Calculations on a Nb substitutional on Si in trinickel silicide (Pm-3m, cubic) with DFT (r2SCAN) (remark: not checked against measurements) yield a dissolution energy of Nb with elemental bulk Nb and Si as reference states of 1.08 eV.